O2 adsorbed on hydroxylated α-Al2O3(0001), with 5.1 terminal OH and 5.1 bridging OH per nm² (coverage 0.73 per nm², intact) was studied in HSE06-D3//r2SCAN+rVV10 (remark: not checked against measurements), where its E$_{ads}$ (negative for stable adsorption) equals -0.08 eV.
RuO$_{4}$(ads) → RuO$_{3}$(ads) + O(ads) on Ru(0001) at a CO precoverage of 5.9 nm⁻² (1.02 nm² surface supercell) was studied in harmonic transition-state theory on rev-vdW-DF2 (remark: this method missed its lab check on clean surfaces' barriers; an adsorbed state may be short-lived; it may split as it lands; may be too fast, as any rise to the separated fragments isn't counted), where its log10(k$_{1}$/s⁻¹), forward step, T = 200 °C equals 12.5, its log10(k$_{1}$/s⁻¹), forward step, T = 300 °C equals 12.6 and its log10(k$_{1}$/s⁻¹), forward step, T = 400 °C equals 12.6.
An O atom (bonded to 1 In and 2 Ga; 3.69 Å from the defect) at interstitial H (charge +1; as a hydroxyl; nearest metals Zn at 2.4 Å, Zn at 2.4 Å, In at 2.7 Å, In at 2.9 Å and Ga at 3.0 Å) in amorphous 3:1:1 indium-gallium-zinc oxide was studied in r2SCAN meta-GGA (remark: not checked against measurements; a learned potential made the glass; without the cell's charged background, about 0.2 eV higher per unit of positive charge; with the core hole its sign may differ), where its initial-state O 1s binding energy relative to the average for oxygen in the defect-free film equals 0.19 eV and its initial-state oxygen 1s core-electron binding energy minus that of the same atom without the defect equals -0.01 eV.
the reaction SiH4* → SiH3* + H* on Si-terminated PtSi(011) (axes b < a < c) precovered with 15.8 Si per nm² (1.58 nm² cell) was studied in rev-vdW-DF2 (remark: the search may have missed a lower arrangement of the layer), where its TS Si···H distance (bond cleavage) equals 1.72 Å, its ν$_{imag}$ of the transition state (magnitude, slab frozen) equals 240 cm-1, its net adsorbate charge at the transition state from Bader analysis equals -0.24 e and its change in forward activation energy on including zero-point energy equals -0.06 eV.
Within r2SCAN+rVV10, Si(OEt)4 adsorbed on hydroxylated wurtzite ZnO(0001), with 5.6 bridging OH per nm² (coverage 0.92 per nm², intact) (remark: the slab has an unscreened polarization field; a bond of the surface opens) is found to have a minimum O-Zn distance between adsorbate O and surface Zn of 1.99 Å, a minimum Si-O distance between adsorbate Si and surface O of 1.64 Å, a shortest O-H···O hydrogen bond length, from surface H to acceptor O of 1.89 Å, a largest Δd(Si-O) on adsorption of 0.246 Å, a largest Δd(C-O) on adsorption of -0.019 Å and a largest Δd(C-H) on adsorption of 0.012 Å.
Within r2SCAN meta-GGA, an In atom (bonded to 6 O; 3.50 Å from the defect) at an O vacancy holding two H (charge 0; as two H on metals; the missing O was bonded to 1 In and 3 Zn; nearest metals Zn at 1.8 Å, In at 1.8 Å, Zn at 2.2 Å, Zn at 2.7 Å and In at 3.2 Å) in amorphous ternary oxide containing indium and zinc in a mole ratio of 1 to 2 (remark: such values missed their lab check, which had only other elements; a learned potential made the glass; the sign means little, as η is near 1) is found to have a C_Q (e²qQ/h) of ¹¹⁵In of -106 MHz and an asymmetry parameter η of the electric field gradient tensor of 0.91.
Within r2SCAN+rVV10, the reaction Si-O + HCl → Si-Cl + H-O of one molecule with one Si-O bond in densified vitreous SiO$_{2}$ (single site chosen for a low-energy product: bond length 1.65 Å, Si under attack with 4 O neighbors, departing O with 2 Si neighbors and a bond angle of 123°) (remark: not checked against measurements; the glass is a bond-switching model) is found to have a pre-reactive complex energy relative to the separated reactants (free molecule and empty glass) of 0.49 eV.
atomic O on the stepped (211) facet of Ir (O coverage 1.4 atoms/nm², lowest-energy site) was studied in rev-vdW-DF2 (remark: this method missed its lab check on pure metals), where its oxygen chemisorption energy (gas reference: H$_{2}$O minus H$_{2}$, exothermic negative) equals -0.23 eV.
A surface N atom (bonded to H and 2 Si, and to Al of the adsorbate; 0.8 Å below the adsorbate-free surface's top heavy atom) beside intact adsorbed AlMe2Cl on a-Si$_{3}$N$_{4}$ carrying 4.3 F and 4.3 NH per square nanometre (areal coverage of 0.86 per square nanometer) was studied in r2SCAN+rVV10 (remark: one small patch, and a learned potential made the glass; the surface is metastable, as it has a lower form), where its N-H bond distance equals 1.02 Å, its shortest N–Si bond equals 1.79 Å, its longest N–Si bond equals 1.81 Å and its N–Al bond length to the adsorbate equals 2.03 Å.
The Si-Ti pair ($\mathrm{Si_{Al}}$–$\mathrm{Ti_{Al}}$) in wurtzite AlN (space group P6$_{3}$mc) (charge -1, spin 3/2, about C1 symmetry, nucleus: Ti with 4 N at 2.07 to 2.24 Å, part of the defect and with the most spin) was studied in PBEsol on HSE06 geometries (remark: transition-metal guests' couplings missed their lab check; much of the isotropic part may be the PAW potential's error; the orbital term is left out, and may be large), where its ⁴⁷Ti Fermi contact term a$_{iso}$ equals 6.38 MHz.
Within rev-vdW-DF2, the reaction CHF2* → CF2* + H* on Rh(100) is found to have a TS C···H distance (bond cleavage) of 1.37 Å, a ν$_{imag}$ of the transition state (magnitude, slab frozen) of 243 cm-1, a net adsorbate charge at the transition state from Bader analysis of -0.29 e and a change in forward activation energy on including zero-point energy of -0.13 eV.
Within r2SCAN+rVV10//rev-vdW-DF2, the reaction CH3CH2I* → CH2CH2I* + H* on Mo(110) precovered with 1.8 CH2CHCHCH2 per nm² (1.12 nm² cell) (remark: the same calculation in rev-vdW-DF2 missed its lab check on clean surfaces' barriers; the layer has a lower arrangement that the search missed; the clean surface's value is doubtful; the saddle is mainly another motion than the bond's breaking; further bonds break past the saddle) is found to have a transition-state destabilization relative to the clean surface, both energies referenced to the gas (positive = less stable) of 0.23 eV.
CF2 adsorbed on fluorinated bixbyite Y2O3(111), with 9.3 F per nm² (coverage 0.52 per nm², reacted: split into CF (on O and Y) and F (on Y), 1 C-F bond opened) was studied in rev-vdW-DF2//r2SCAN+rVV10 (remark: not checked against measurements; one of several forms of this termination; other products may be lower), where its reactive adsorption energy relative to the gas-phase molecule (negative = exothermic) equals -2.13 eV.
An ordered monolayer of the sulfonic acid C8H18O3S (R-SO3H → RSO3* + H*, R = octyl, H* on a surface anion) on bare tetragonal SrTiO3(001), TiO2-ended (surface density 4.95 molecules per nm², 3 in each cell) was studied in r2SCAN+rVV10 on rev-vdW-DF2 geometries (remark: not checked against measurements), where its reaction energy per molecule relative to the uncoated surface and gas-phase molecules (negative = favorable) equals -2.90 eV.
F on Te's site in ZnTe (space group F-43m) (charge +1, F relaxed off the site) was studied in HSE06 hybrid DFT, where its F–Zn distance for the 2 nearest Zn atoms among the neighbors of F and of its initial site equals 2.02 Å, its F–Zn bond-stretching force constant k (2 closest Zn among the neighbours of F and of its original site) equals 3.2 eV/Å², its fluorine–zinc separation for the 3rd to 4th closest Zn atoms in the combined coordination environment of F and its starting site equals 3.86 Å and its radial force constant for the 3rd to 4th shortest F–Zn contacts (counting Zn atoms neighbouring F or its unrelaxed site) equals -0.2 eV/Å².
Within DD-r2SCAN, the C-La pair ($\mathrm{C_{O}}$–$\mathrm{La_{Zr}}$) in HfZrO$_{4}$ (space group Pc) (atomically ordered alloy, global-minimum geometry for each charge state q) (remark: not checked against measurements) is found to have a relaxation volume for q = -1, E$_{F}$ at the VBM of 16.5 Å^3, a charge-state -1 relaxation volume, Fermi level pinned to the conduction band edge of 14.3 Å^3, a rate of change of the formation energy with equibiaxial tensile strain in (001), charge -1, Fermi level at the top of the valence band of -214 meV/% and a slope of defect formation energy vs. tensile strain, uniaxial stress along [100], charge -1, Fermi level at the valence band edge of -94 meV/%.